CrMoP2 (P-6m2), P-6m2 order with 6% unlike pairs by DFT-PBEsol → calculated electronic band gap 0.00 eV
Hf$_3$SSe$_2$Te$_3$ (P3m1), (0001) biaxial strain, ε$_∥$ = +1.6%, ε$_⊥$ = 0 by DFT-HSE06 → calculated electronic band gap 0.00 eV
C$_8$H$_6$N$_2$O$_2$Se$_4$ (P$\bar{1}$) by N12-SX → calculated electronic band gap 1.31 eV
C$_{11}$H$_{15}$CuCl$_2$N$_2$O$_2$ (P1) by HSE06+D3(BJ) → calculated electronic band gap 1.53 eV
Sc4SnSe3 (Cmmm), -2.25% biaxial strain in the (010) plane by DFT-HSE06 → calculated electronic band gap 0.00 eV
Li$_9$BiSb$_2$ (lithium bismuth antimonide) (Immm), biaxially strained by +1.5% in the (001) plane by DD-r²SCANH (remark: doubtful: the step to a band edge, which was taken from another method's bands, may not hold here) → calculated electronic band gap 1.33 eV
La2Zn5Al3 (P-4m2) by r²SCAN+SOC → calculated electronic band gap 0.00 eV
SrIr2In9 (P6/mmm) by DFT (LDA) → calculated electronic band gap 0.00 eV
ordered ScAgCuIn$_{0.5}$Ga$_{0.5}$ (P$\bar{4}$m2) by DFT-HSE06 → calculated electronic band gap 0.00 eV
Y$_5$ScGa$_2$O$_2$ (yttrium scandium gallium oxide) (Amm2), shear strain of +1.5% between the [010] and [100] directions by DFT-HSE06 → calculated electronic band gap 0.00 eV
HfZr$_2$CrN$_4$ (hafnium zirconium chromium nitride) (C2), at the lattice parameters of HfZr$_2$TiN$_4$ by DFT-HSE06 → calculated electronic band gap 0.00 eV
Ru$_2$Co$_2$Ni$_3$ intermetallic (Cmmm) by DFT-HSE06 → calculated electronic band gap 0.00 eV